ZnAg<sub>2</sub>AsSe<sub>2</sub>S<sub>2</sub> [No. 5] | r2SCAN | density of states N(E) averaged over approximately E<sub>F</sub> ± 0.4 eV: 0.301 states/eV per atom | mixing enthalpy with respect to I-4 Ag<sub>2</sub>ZnAsS<sub>4</sub> and I-4 Ag<sub>2</sub>ZnAsSe<sub>4</sub>: 3.493 meV per atom
Al<sub>2</sub>Au<sub>3</sub>NiZr<sub>2</sub> [No. 156] | LDA | density of states N(E) averaged over approximately E<sub>F</sub> ± 0.4 eV: 0.495 states/eV per atom
Ir<sub>3</sub>MnLa<sub>2</sub>P<sub>4</sub> [No. 115], Mo<sub>Mn</sub>, 1 out of 4 | PBEsol | density of states N(E) averaged over approximately E<sub>F</sub> ± 0.4 eV: 0.494 states/eV per atom | spin polarization near the Fermi level: -1.33 % | total spin magnetic moment of the cell: 1.473 Bohr magnetons | largest single-site spin moment (m<sub>max</sub>): 2.263 Bohr magnetons
InMg<sub>7</sub> [No. 12], Zn<sub>In</sub>, 1 out of 4 | PBEsol | density of states N(E) averaged over approximately E<sub>F</sub> ± 0.4 eV: 0.420 states/eV per atom
tetragonal Mo<sub>5</sub>Si<sub>3</sub> [No. 140], vanadium substitutional on Mo (6-fold site), with 5% vanadium | LDA | density of states N(E) averaged over approximately E<sub>F</sub> ± 0.4 eV: 0.662 states/eV per atom
Bi<sub>2</sub>AgF<sub>8</sub> [No. 12], V<sub>F</sub><sup>0</sup> (next to 2 Ag), calculated in a cell of 33 atoms | HSE06 | density of states N(E) averaged over approximately E<sub>F</sub> ± 0.4 eV: 0.107 states/eV per atom
Au | SCAN+rVV10 | density of states N(E) averaged over approximately E<sub>F</sub> ± 0.4 eV: 0.274 states/eV per atom
Sn<sub>7</sub>Ir<sub>5</sub> [No. 107], Bi<sub>Sn</sub> (site 1 of 3), 1 out of 21 | rev-vdW-DF2 | density of states N(E) averaged over approximately E<sub>F</sub> ± 0.4 eV: 0.367 states/eV per atom
MoNbS<sub>2</sub>Se<sub>2</sub> [No. 2], Mo<sub>Se</sub><sup>0</sup> (next to 2 Mo and 1 Nb), calculated in a cell of 24 atoms | GFN1-xTB (tight binding) | density of states N(E) averaged over approximately E<sub>F</sub> ± 0.4 eV: 0.605 states/eV per atom
Sn<sub>3</sub>Pt<sub>12</sub>Sc [No. 123], V<sub>Pt</sub><sup>0</sup> (site 5 of 5), calculated in a cell of 32 atoms | PBEsol | density of states N(E) averaged over approximately E<sub>F</sub> ± 0.4 eV: 0.429 states/eV per atom
Sr2Pt2Sn [P-1], Ca substituting for Sr, 1 in 12 | r2SCAN | density of states N(E) averaged over approximately E<sub>F</sub> ± 0.4 eV: 0.456 states/eV per atom
MoSi2O6 [C2/c] | LDA | density of states N(E) averaged over approximately E<sub>F</sub> ± 0.4 eV: 0.163 states/eV per atom
SnIn<sub>7</sub>Pt<sub>4</sub>Rh<sub>2</sub> [No. 6] | vdW-DF2 | density of states N(E) averaged over approximately E<sub>F</sub> ± 0.4 eV: 0.493 states/eV per atom
Mo<sub>2</sub>ZrB<sub>4</sub> [No. 12] | HSE06 | density of states N(E) averaged over approximately E<sub>F</sub> ± 0.4 eV: 0.273 states/eV per atom
Zn<sub>3</sub>Cu<sub>4</sub> [No. 139], Mg<sub>Zn</sub> (next to 6 Cu and 8 Zn), 1 out of 15 | WC | density of states N(E) averaged over approximately E<sub>F</sub> ± 0.4 eV: 0.260 states/eV per atom
ε-Al<sub>8</sub>Fe<sub>5</sub>, Sn<sub>Fe</sub> (12-fold site), 1 out of 10 | r2SCAN+rVV10 | density of states N(E) averaged over approximately E<sub>F</sub> ± 0.4 eV: 0.394 states/eV per atom | spin polarization near the Fermi level: -30.89 % | total spin magnetic moment of the cell: 14.13 Bohr magnetons | largest single-site spin moment (m<sub>max</sub>): 2.091 Bohr magnetons
Ni<sub>5</sub>PtFe<sub>2</sub> [No. 160], Ru<sub>Fe</sub> (next to 6 Fe and 6 Ni), with 25% ruthenium | BEEF-vdW | density of states N(E) averaged over approximately E<sub>F</sub> ± 0.4 eV: 1.292 states/eV per atom | spin polarization near the Fermi level: -49.87 % | total spin magnetic moment of the cell: 14.34 Bohr magnetons | largest single-site spin moment (m<sub>max</sub>): 2.761 Bohr magnetons
GaFeHf<sub>4</sub> [No. 124], Pb<sub>Ga</sub>, 1 out of 4 | r2SCAN | density of states N(E) averaged over approximately E<sub>F</sub> ± 0.4 eV: 0.936 states/eV per atom
Sn<sub>2</sub>Co [No. 140], Pt<sub>Co</sub>, 1 out of 8 | TM | density of states N(E) averaged over approximately E<sub>F</sub> ± 0.4 eV: 0.500 states/eV per atom
Nb3B2 [P4/mbm], Cd substituting for Nb (12-fold site), 1 in 18 | HSE06 | density of states N(E) averaged over approximately E<sub>F</sub> ± 0.4 eV: 0.254 states/eV per atom
Sc<sub>6</sub>SiAs<sub>2</sub>Se<sub>3</sub> [No. 12], V<sub>Se</sub><sup>0</sup> (site 2 of 2), calculated in a cell of 36 atoms | PBEsol | density of states N(E) averaged over approximately E<sub>F</sub> ± 0.4 eV: 0.357 states/eV per atom
TaGe<sub>2</sub> [No. 153], In<sub>Ge</sub>, 1 out of 18 | HSE06 | density of states N(E) averaged over approximately E<sub>F</sub> ± 0.4 eV: 0.261 states/eV per atom
Al<sub>2</sub>Zn<sub>4</sub>Ca [No. 139], Ga<sub>Al</sub>, 1 out of 8 | PBEsol | density of states N(E) averaged over approximately E<sub>F</sub> ± 0.4 eV: 0.390 states/eV per atom
Pd<sub>2</sub>Te<sub>2</sub>SeS, B<sub>Se</sub> in a sheet, 1 out of 4 | rVV10 | density of states N(E) averaged over approximately E<sub>F</sub> ± 0.4 eV: 0.537 states/eV per atom